Computed values

Hf2MoFe3 intermetallic [R-3m, rhombohedral] by r2SCAN (remark: not the ground state) => density of states within about 0.4 eV of the Fermi energy 0.678 states/eV per atom, near-EF spin polarization 19.88 %, largest on-site spin moment 2.411 μ_B
tantalum nickel antimonide (TaNi9Sb2) [P4/mmm, tetragonal], Nb on the Ta site (NbTa), 1 in 4 by SOGGA => density of states within about 0.4 eV of the Fermi energy 0.664 states/eV per atom
SrMg9Ag2 intermetallic [P6/mmm, hexagonal], Cu on the Ag site (CuAg), 1 in 12 by r2SCAN => density of states within about 0.4 eV of the Fermi energy 0.390 states/eV per atom
1T-VSe2 [P-3m1], S substituting for Se, 1 in 18 by LDA (remark: doubtful: the cells may differ in a second way, such as a distortion that only some of them made, so their differences needn't come from the stated change) => density of states within about 0.4 eV of the Fermi energy 0.734 states/eV per atom, near-EF spin polarization 18.22 %, total magnetic moment per cell 6.276 μ_B, largest on-site spin moment 0.782 μ_B
hafnium nitride (Hf3N) [R-3c, rhombohedral], Zr on the Hf site (ZrHf), 1 in 24 by PBEsol => density of states within about 0.4 eV of the Fermi energy 0.657 states/eV per atom
LaAg2Si2 [I4/mmm], Ga substituting for Si, 1 in 10 by HISS => density of states within about 0.4 eV of the Fermi energy 0.226 states/eV per atom
copper niobium oxide (Cu3Nb2O8) [P-1, triclinic], vanadium on the Nb site, 1 in 4 by PBEsol (remark: not the ground state; doubtful) => density of states within about 0.4 eV of the Fermi energy 0.327 states/eV per atom, near-EF spin polarization -9.18 %, total magnetic moment per cell 4.914 μ_B
palladium aluminum germanide (PdAl6Ge2) [P31m, trigonal], neutral antisite Ge on the Al sublattice (GeAl) (11-fold site), 27-atom cell by r2SCAN => density of states within about 0.4 eV of the Fermi energy 0.290 states/eV per atom
Ni3C [R-3c] by r²SCAN+rVV10 => density of states within about 0.4 eV of the Fermi energy 0.574 states/eV per atom
LaCuO3 [Imma], neutral O vacancy (6-fold site), 40-atom cell by r2SCAN => density of states within about 0.4 eV of the Fermi energy 0.264 states/eV per atom
ZrNb2WN4 [P3m1], Mo substituting for Nb (site 1 of 2), 1 in 8 by r2SCAN => density of states within about 0.4 eV of the Fermi energy 0.293 states/eV per atom
lanthanum palladium silver germanide (La2PdAgGe2) [P-6m2, hexagonal], neutral interstitial N atom (N_i), 24-atom cell by HSE06 => density of states within about 0.4 eV of the Fermi energy 0.422 states/eV per atom
MnCo4In intermetallic [F-43m, cubic], neutral Mn monovacancy (VMn), 24-atom cell by HSE06 => density of states within about 0.4 eV of the Fermi energy 0.327 states/eV per atom, near-EF spin polarization -24.29 %, total magnetic moment per cell 41.07 μ_B, largest on-site spin moment 4.108 μ_B
Nb4B2SnS [P-6m2], neutral B-on-S antisite, 32-atom cell by BEEF-vdW (remark: doubtful: the average over energy may be far from the value at the Fermi level itself, and can even change the other way) => density of states within about 0.4 eV of the Fermi energy 0.410 states/eV per atom
scandium selenide (Sc8Se) [P-62m, hexagonal], neutral Sc monovacancy (VSc) (13-fold site), 27-atom cell by vdW-DF3-opt2 => density of states within about 0.4 eV of the Fermi energy 1.325 states/eV per atom
MoSn3S4Te4 [Cm, monoclinic] by PBEsol => density of states within about 0.4 eV of the Fermi energy 0.493 states/eV per atom